Computed values

RPBE ΔSCF on r²SCAN+rVV10 geometries gives a surface Ru atom (bonded to 9 Ru, and to O of the adsorbate; 1.1 Å below the adsorbate-free surface's top heavy atom) beside intact adsorbed WOCl4 on Ru(0001) slab with an ordered (2×2) overlayer of O adatoms in threefold hcp positions (¼ monolayer) (coverage = 0.99/nm2) (remark: its lab check passed, but had no case like this; at best metastable, as a reacted form is lower) an EB(Ru 3d5/2) (EF = 0, calibrated to one experimental line) of 279.68 eV and a Ru 3d5/2 chemical shift referenced to the substrate's own Ru 3d5/2 line of -0.32 eV.